alpha-quartz SiO2 [P3221, #154], complex formed by C substituting for O and Hf substituting for Si, energetically preferred configuration in each charge state by HSE06 (remark: depends on the cell's size; the supercell may bias an open shell's anisotropy; not checked against measurements) => algebraically smallest eigenvalue of Pij, the elastic dipole tensor, in the +1 charge state with EF at the valence-band edge (positive if the crystal expands) -16.1 eV, middle of the three eigenvalues of the elastic dipole P, charge state q = +1, Fermi level pinned at the VBM, P > 0 for expansion 3.9 eV, highest principal component of the elastic dipole tensor, P_max (charge state +1, Fermi level at the valence band maximum, positive for expansion of the host) 16.9 eV
monoclinic Ga2O3, complex formed by Be substituting for Ga and Ti substituting for Ga, energetically preferred configuration in each charge state by DD-r2SCAN (remark: the supercell may bias an open shell's anisotropy; not checked against measurements) => algebraically smallest eigenvalue of Pij, the elastic dipole tensor, in the -1 charge state with EF at the valence-band edge (positive if the crystal expands) -6.0 eV, middle of the three eigenvalues of the elastic dipole P, charge state q = -1, Fermi level pinned at the VBM, P > 0 for expansion -3.5 eV, highest principal component of the elastic dipole tensor, P_max (charge state -1, Fermi level at the valence band maximum, positive for expansion of the host) -3.2 eV
w-AlN, complex formed by O substituting for N and Ti substituting for Al, energetically preferred configuration in each charge state by DD-r2SCAN (remark: not checked against measurements) => algebraically smallest eigenvalue of Pij, the elastic dipole tensor, in the -1 charge state with EF at the valence-band edge (positive if the crystal expands) 1.3 eV, middle of the three eigenvalues of the elastic dipole P, charge state q = -1, Fermi level pinned at the VBM, P > 0 for expansion 15.8 eV, highest principal component of the elastic dipole tensor, P_max (charge state -1, Fermi level at the valence band maximum, positive for expansion of the host) 16.3 eV
zinc-blende GaAs, complex formed by S substituting for As and an As-site vacancy, lowest-energy structure on the migration pathway by r2SCAN (remark: a rival form or path lies close; this method missed its lab check) => algebraically smallest eigenvalue of Pij, the elastic dipole tensor, in the -2 charge state with EF at the valence-band edge (positive if the crystal expands) -13.2 eV, middle of the three eigenvalues of the elastic dipole P, charge state q = -2, Fermi level pinned at the VBM, P > 0 for expansion -2.1 eV, highest principal component of the elastic dipole tensor, P_max (charge state -2, Fermi level at the valence band maximum, positive for expansion of the host) 0.6 eV